Crystal	Symmetry	Case	Theory	Remark	Result	observed
Nb₄O₅	P4₂/nmc	-	r²SCAN	without LO-TO splitting	highest optical phonon frequency at Γ 691 cm-1	-
keatite (SiO₂)	-	-	HSE	-	optical dielectric constant 2.23; refractive index n 1.49; birefringence 0.009; reflectance R (hν < Eg) 0.039; electronic polarizability αe 2.84 Å³ per formula unit	SiO2 (amorphous): electronic permittivity 2.15 (high-frequency dielectric constant); SiO2 (amorphous, fused silica): refractive index 1.459 (fiber); SiO2 (quartz, P3121): size of the birefringence 0.009 (amethyst quartz)
CuCd₂GaTe₄	I-42m	-	r²SCAN+rVV10	-	calculated smallest direct gap including spin–orbit coupling (SOC) 0.58 eV	-
ScNbIr₂Sb₂	Pmn2₁	p-type carriers	r²SCAN+SOC	The undoped crystal's own electrons and holes change the coefficient by 10 μV/K or more up to 10¹⁸ per cm³ at 600 K and up to 10¹⁹ at 900 K, and the second set's often at heavier doping and lower temperature too. Those values, of which some even have their sign reversed, hang on the gap, and on giving electrons and holes the same relaxation time. HSE06 gives these bands a gap of 0.94 eV	S (900 K, doping 1e+18 cm⁻³) -20 μV K⁻¹; S (900 K, doping 1e+19 cm⁻³) 247 μV K⁻¹; S (900 K, doping 1e+20 cm⁻³) 236 μV K⁻¹; S (900 K, doping 1e+21 cm⁻³) 91 μV K⁻¹	-
spinel CdFe₂O₄	-	300 K	r²SCAN+U	-	50% thermal conductivity accumulation frequency at 100 nm grain size 77 cm-1; 90% thermal conductivity accumulation frequency at 100 nm grain size 231 cm-1	-
HfZr₂Ni₄Bi₂Sb₂	I-42m	600 K	r²SCAN	-	a-axis lattice thermal conductivity 3.1 W/m-K; lattice thermal conductivity κl in the b direction 3.1 W/m-K; LTC along the c-axis 2.7 W/m-K	-
Ca₂Pt₂Al	C2/c	Ca 2p core electrons, reference: calcium, in space group 225	r²SCAN	-	electron binding energy with the Fermi level taken as zero 345.50 eV; core-level binding energy shift -0.70 eV; initial-state CLS -1.32 eV; final-state contribution to the core-level shift 0.62 eV	-
AuSnF₆	P-1	-	HSE	-	optical dielectric constant 2.53; refractive index n 1.59; birefringence 0.131; reflectance R (hν < Eg) 0.052; electronic polarizability αe 9.20 Å³ per formula unit	-